hybrid DFT (HSE06) predicts that substitutional C on the Si site near the SiO2/4H-SiC(1-100) interface (site bonded to 3 C + 1 O, 4H-SiC region, 0.3 Å from interface 2) (remark: one site in one model; includes a wider rearrangement of the stack; this method missed its lab check) has a spacing of the (q/q−1) and (q+1/q) charge transition levels, U_eff = ε(q/q−1) − ε(q+1/q), at q = +1 of -0.76 eV.